DFT results

With HSE, we obtain for In₃GaP₄ (P4̄3m, cubic) a magnetization M of 0.00 μB per atom.

Calculations on rock-salt MnO (Fm-3m) (element: Mn) with PBEsol+U+V (U and V by linear response) yield a maximum atomic moment m_max within PBEsol+U+V of 4.26 Bohr magnetons.

With r²SCAN, we obtain for Nb₂V₂IrAl (Cmcm, orthorhombic) an average volume per atom of 15.3 Å³/atom.

Calculations on Cu2MnSiSe4 (Pmn21) with r²SCAN yield an enthalpy of formation of -0.51 eV/atom.

With r2SCAN+rVV10, we obtain for cadmium tellurite (Pnma, orthorhombic) a magnetization M of 0.00 μB per atom.

With DD-r2SCANH with spin-orbit coupling, we obtain for NbI₂Cl₂ (Immm, orthorhombic) a theoretical VBM–CBM gap of 2.17 eV.

With r2SCAN, on the structure from r2SCANh, we obtain for SrY₂S₄ (Pnma, orthorhombic) an ion-clamped dielectric constant from the r2SCAN meta-GGA of 5.46.

With HSE, we obtain for Tl₂PdSe₂ (Pbam, orthorhombic) a theoretical VBM–CBM gap of 0.13 eV.